Calculated properties

Q: What does r²SCAN+rVV10 give for Ge₃Hf₂ in Pmmn?
A: The density is 10.74 g/cm³, the energy above competing phases is 9 meV/atom, the cohesive energy is 5.70 eV/atom and the states at Fermi level is 0.30 per eV per atom.